Ti2Ag in #139 was studied in DFT-PBE, where its N(E) within ~0.2 eV of EF equals 0.725 states/eV per atom and its mean Fermi speed equals 3.279 10⁵ m/s.
Within EAM (force field), a (010)-oriented surface of W3Mo in #65 (film thickness 6.7 Å) is found to have a specific surface energy of 2.47 J/m².
A (11-20) film of CdHgTe2 (approx. thickness: 9 Å, orientation: {110} (parent cubic basis), substitution: S for outermost Te) was studied in DFT-HSE06, where its E_vac − E_CBM equals 4.59 eV.
Within PET-OMat-S (machine-learned potential), a Ge-for-Al substitution (5-fold site) in BaAl4 in #139 (doped at 1 in 20, biaxially strained by +1.5% in the (001) plane) is found to have a substitution energy E_sub of -0.26 eV.